DFT results

When a (001)-oriented surface of ZnInGa (C2/m) (6.0 Å film) is calculated with hybrid DFT (HSE06), the WF is 4.20 eV.
We ran r2SCAN+SOC on Cd on the Au site (next to 4 Ag, 2 Au and 6 Zn) in Au5Ag2Zn5 (C2/m) (1 in 15) (remark: doubtful: it includes the strain energy of another functional's geometry) and found that its substitution energy E_sub is 0.46 eV.
When Ag4Cu4PO5 (C2) (close pair) is calculated with DFT (LDA) (remark: doubtful: it includes the strain energy of another functional's geometry), the pairwise interaction energy ΔE_int (positive = repulsive) is -0.593 eV.
When a (11-20)-oriented surface of KCrS2 (P-3m1) (5.4 Å film) is calculated with PET-OMat-S (machine-learned potential), the surface formation energy is 0.50 J m-2.
We ran DFT (r2SCAN) on Cd3Se2Te (Fdd2) and found that its formation enthalpy is -0.69 eV/atom.
When a nanosheet of TaMoS3Se (Cm) (3 layers) is calculated with rVV10 (remark: doubtful), the WF is 5.87 eV.
When Sc5IrNi4 (P4/mmm) is calculated with DFT (r2SCAN), the calculated band gap is 0.00 eV.
We ran r2SCAN50 on Si substituting for Ga (4-fold site) in Ga4VO8 (C2/m) (1 in 8) (remark: doubtful) and found that its calculated maximum bandgap in the neighbourhood of the Fermi energy is 5.674 eV.